First-principles data

Crystal, Method, Remark, Result
gas-phase reaction AsEt3 + HF → AsEt2F + C2H6, PBE0-D3(BJ), not checked against measurements; the barrier from the reactants' complex may be much higher, "apparent enthalpy barrier of the single step at 298 K, relative to infinitely separated reactants 190.5 kJ mol⁻¹; Eyring activation entropy of one step at 298 K and 1 bar, with separated reactants as reference -139 J/(mol K)"
CH4 adsorbed on the Hf/N-terminated HfN(100) surface, rev-vdW-DF2, this method missed its lab check on binding energies; the program warned about an electronic state, "ΔG of adsorption at 200 °C and a pressure of 10 Pa, harmonic adsorbate model 0.71 eV; ΔG of adsorption at 300 °C and a pressure of 10 Pa, harmonic adsorbate model 0.89 eV; ΔG of adsorption at 400 °C and a pressure of 10 Pa, harmonic adsorbate model 1.07 eV"